MACE-MPA-0 (machine-learned potential) run on CoH6LiNa2 in P-3m1 (remark: without LO-TO splitting) finished: top optical phonon = 1782 cm⁻¹
MACE-MPA-0 (machine-learned potential) run on AlO3Y in R-3c finished: energy of formation = -3.43 eV per atom [experiment: AlO3Y (perovskite, Pnma): formation enthalpy -1813.4 kJ/mol (298 K)]